Calculations on a stack of pseudomorphic Si0.5Ge0.5 on Si(001) (heterointerface 2) with r2SCAN (remark: not checked against measurements) yield a conduction band offset (CBM of Si less that of Si0.5Ge0.5) of -0.14 eV.